Simulation summary

crystal	system	functional	remark	result
gas-phase reaction SiMe2(NMe2)2 + H2O → SiMe(NMe2)2(OH) + CH4	-	transition-state theory on r2SCAN-D4//PBE0-D3(BJ)	not checked against measurements; the barrier from the reactants' complex may be much higher	base-10 logarithm of the per-molecule reaction rate in s⁻¹ at 200 °C and p(co-reactant) = 100 Pa -17.7; base-10 logarithm of the per-molecule reaction rate in s⁻¹ at 300 °C and p(co-reactant) = 100 Pa -14.3; base-10 logarithm of the per-molecule reaction rate in s⁻¹ at 400 °C and p(co-reactant) = 100 Pa -11.9
α-cristobalite SiO2(101) with 4.9 single Si-OH groups per nm²	reaction OH* + MeSO3H → O3SMe* + H2O (surface group's replacement), 1.63 nm² cell	transition-state theory on ωB97M-V//r2SCAN+rVV10 with a CCSD(T) cluster correction	not checked against measurements	log10 of the rate coefficient in s⁻¹ for crossing the barrier out of the adsorbed state at 400 °C 5.2